Formula & Space group & Functional & Result \\
\hline
monoclinic ZnCu$_2$SiTeS$_3$ & Cm, monoclinic & r2SCAN & rms atomic displacement of copper per Cartesian direction at 0 K 0.053 angstrom; rms atomic displacement of zinc per Cartesian direction at 0 K 0.049 angstrom; rms atomic displacement of silicon per Cartesian direction at 0 K 0.048 angstrom; rms atomic displacement of tellurium per Cartesian direction at 0 K 0.037 angstrom; rms atomic displacement of sulfur per Cartesian direction at 0 K 0.050 angstrom \\
monoclinic PtCuF$_6$ & Cc, monoclinic & r2SCAN & rms atomic displacement of copper per Cartesian direction at 0 K 0.042 angstrom; rms atomic displacement of platinum per Cartesian direction at 0 K 0.030 angstrom; rms atomic displacement of fluorine per Cartesian direction at 0 K 0.062 angstrom \\
orthorhombic AlNaP$_2$S$_6$ & Fdd2, orthorhombic & r2SCAN & rms atomic displacement of sodium per Cartesian direction at 0 K 0.077 angstrom; rms atomic displacement of aluminum per Cartesian direction at 0 K 0.055 angstrom; rms atomic displacement of phosphorus per Cartesian direction at 0 K 0.048 angstrom; rms atomic displacement of sulfur per Cartesian direction at 0 K 0.057 angstrom \\
ZnInGaSe3S & P1 & r²SCAN+rVV10 & rms atomic displacement of zinc per Cartesian direction at 0 K 0.049 angstrom; rms atomic displacement of indium per Cartesian direction at 0 K 0.041 angstrom; rms atomic displacement of gallium per Cartesian direction at 0 K 0.045 angstrom; rms atomic displacement of selenium per Cartesian direction at 0 K 0.044 angstrom; rms atomic displacement of sulfur per Cartesian direction at 0 K 0.053 angstrom \\
triclinic AlInCu$_2$Se$_3$S & P1, triclinic & r2SCAN & rms atomic displacement of copper per Cartesian direction at 0 K 0.055 angstrom; rms atomic displacement of indium per Cartesian direction at 0 K 0.041 angstrom; rms atomic displacement of aluminum per Cartesian direction at 0 K 0.052 angstrom; rms atomic displacement of selenium per Cartesian direction at 0 K 0.042 angstrom; rms atomic displacement of sulfur per Cartesian direction at 0 K 0.051 angstrom \\
monoclinic Ga$_2$ZnSe$_2$S$_2$ & C2, monoclinic & r2SCAN & rms atomic displacement of zinc per Cartesian direction at 0 K 0.048 angstrom; rms atomic displacement of gallium per Cartesian direction at 0 K 0.043 angstrom; rms atomic displacement of selenium per Cartesian direction at 0 K 0.042 angstrom; rms atomic displacement of sulfur per Cartesian direction at 0 K 0.051 angstrom \\
orthorhombic potassium metaarsenate & P2$_1$2$_1$2$_1$, orthorhombic & r2SCAN & rms atomic displacement of potassium per Cartesian direction at 0 K 0.067 angstrom; rms atomic displacement of arsenic per Cartesian direction at 0 K 0.043 angstrom; rms atomic displacement of oxygen per Cartesian direction at 0 K 0.073 angstrom \\
Cu2SnSe2S & Cmc21 & r2SCAN & rms atomic displacement of copper per Cartesian direction at 0 K 0.054 angstrom; rms atomic displacement of tin per Cartesian direction at 0 K 0.040 angstrom; rms atomic displacement of selenium per Cartesian direction at 0 K 0.044 angstrom; rms atomic displacement of sulfur per Cartesian direction at 0 K 0.052 angstrom \\
monoclinic zinc metaphosphate & Cc, monoclinic & r2SCAN & rms atomic displacement of zinc per Cartesian direction at 0 K 0.047 angstrom; rms atomic displacement of phosphorus per Cartesian direction at 0 K 0.044 angstrom; rms atomic displacement of oxygen per Cartesian direction at 0 K 0.066 angstrom \\
trigonal NiNaIO$_6$ & P312, trigonal & r2SCAN & rms atomic displacement of sodium per Cartesian direction at 0 K 0.067 angstrom; rms atomic displacement of nickel per Cartesian direction at 0 K 0.035 angstrom; rms atomic displacement of iodine per Cartesian direction at 0 K 0.030 angstrom; rms atomic displacement of oxygen per Cartesian direction at 0 K 0.054 angstrom \\
rhombohedral AlGa$_4$Sb$_5$ & R3m, rhombohedral & r²SCAN+rVV10 & rms atomic displacement of gallium per Cartesian direction at 0 K 0.045 angstrom; rms atomic displacement of aluminum per Cartesian direction at 0 K 0.054 angstrom; rms atomic displacement of antimony per Cartesian direction at 0 K 0.039 angstrom \\
Cu2ZnSiTe2Se2 & C2 & r2SCAN & rms atomic displacement of copper per Cartesian direction at 0 K 0.052 angstrom; rms atomic displacement of zinc per Cartesian direction at 0 K 0.050 angstrom; rms atomic displacement of silicon per Cartesian direction at 0 K 0.049 angstrom; rms atomic displacement of tellurium per Cartesian direction at 0 K 0.038 angstrom; rms atomic displacement of selenium per Cartesian direction at 0 K 0.042 angstrom \\
trigonal AlGaZnF$_6$ & P312, trigonal & r2SCAN & rms atomic displacement of zinc per Cartesian direction at 0 K 0.048 angstrom; rms atomic displacement of gallium per Cartesian direction at 0 K 0.066 angstrom; rms atomic displacement of aluminum per Cartesian direction at 0 K 0.050 angstrom; rms atomic displacement of fluorine per Cartesian direction at 0 K 0.067 angstrom \\
monoclinic vanadium(V) oxide & Cc, monoclinic & r2SCAN & rms atomic displacement of vanadium per Cartesian direction at 0 K 0.043 angstrom; rms atomic displacement of oxygen per Cartesian direction at 0 K 0.066 angstrom \\
rhombohedral SnBi$_2$SrS$_6$ & R3, rhombohedral & r²SCAN+rVV10 & rms atomic displacement of strontium per Cartesian direction at 0 K 0.047 angstrom; rms atomic displacement of bismuth per Cartesian direction at 0 K 0.038 angstrom; rms atomic displacement of tin per Cartesian direction at 0 K 0.039 angstrom; rms atomic displacement of sulfur per Cartesian direction at 0 K 0.057 angstrom \\
tetragonal AgYTe$_2$O$_8$ & I$\bar{4}$, tetragonal & r2SCAN & rms atomic displacement of silver per Cartesian direction at 0 K 0.042 angstrom; rms atomic displacement of yttrium per Cartesian direction at 0 K 0.037 angstrom; rms atomic displacement of tellurium per Cartesian direction at 0 K 0.034 angstrom; rms atomic displacement of oxygen per Cartesian direction at 0 K 0.061 angstrom \\
rhombohedral Ga$_2$CaAs$_2$O$_7$ & R32, rhombohedral & r2SCAN & rms atomic displacement of calcium per Cartesian direction at 0 K 0.051 angstrom; rms atomic displacement of gallium per Cartesian direction at 0 K 0.040 angstrom; rms atomic displacement of arsenic per Cartesian direction at 0 K 0.041 angstrom; rms atomic displacement of oxygen per Cartesian direction at 0 K 0.066 angstrom \\
MgTe & R3m & r²SCAN+rVV10 & rms atomic displacement of magnesium per Cartesian direction at 0 K 0.064 angstrom; rms atomic displacement of tellurium per Cartesian direction at 0 K 0.045 angstrom \\
orthorhombic Au$_2$BaGeS$_4$ & C222$_1$, orthorhombic & r2SCAN & rms atomic displacement of barium per Cartesian direction at 0 K 0.047 angstrom; rms atomic displacement of gold per Cartesian direction at 0 K 0.040 angstrom; rms atomic displacement of germanium per Cartesian direction at 0 K 0.043 angstrom; rms atomic displacement of sulfur per Cartesian direction at 0 K 0.055 angstrom \\
MgSO3·6H2O & R3 & r²SCAN+rVV10 & rms atomic displacement of magnesium per Cartesian direction at 0 K 0.058 angstrom; rms atomic displacement of hydrogen per Cartesian direction at 0 K 0.136 angstrom; rms atomic displacement of sulfur per Cartesian direction at 0 K 0.056 angstrom; rms atomic displacement of oxygen per Cartesian direction at 0 K 0.075 angstrom \\
Na3MoO3F3 & R3 & r2SCAN & rms atomic displacement of sodium per Cartesian direction at 0 K 0.065 angstrom; rms atomic displacement of molybdenum per Cartesian direction at 0 K 0.036 angstrom; rms atomic displacement of oxygen per Cartesian direction at 0 K 0.064 angstrom; rms atomic displacement of fluorine per Cartesian direction at 0 K 0.064 angstrom \\
monoclinic BaCuSe$_2$O$_6$ & C2/c, monoclinic & r2SCAN & rms atomic displacement of barium per Cartesian direction at 0 K 0.041 angstrom; rms atomic displacement of copper per Cartesian direction at 0 K 0.045 angstrom; rms atomic displacement of selenium per Cartesian direction at 0 K 0.043 angstrom; rms atomic displacement of oxygen per Cartesian direction at 0 K 0.067 angstrom \\
monoclinic AlGaMgTe$_2$Se$_2$ & C2, monoclinic & r²SCAN+rVV10 & rms atomic displacement of magnesium per Cartesian direction at 0 K 0.063 angstrom; rms atomic displacement of gallium per Cartesian direction at 0 K 0.045 angstrom; rms atomic displacement of aluminum per Cartesian direction at 0 K 0.054 angstrom; rms atomic displacement of tellurium per Cartesian direction at 0 K 0.041 angstrom; rms atomic displacement of selenium per Cartesian direction at 0 K 0.046 angstrom \\
trigonal Nb$_2$TiBa$_3$O$_9$ & P$\bar{3}$m1, trigonal & r²SCAN+U & rms atomic displacement of barium per Cartesian direction at 0 K 0.034 angstrom; rms atomic displacement of titanium per Cartesian direction at 0 K 0.038 angstrom; rms atomic displacement of niobium per Cartesian direction at 0 K 0.030 angstrom; rms atomic displacement of oxygen per Cartesian direction at 0 K 0.056 angstrom \\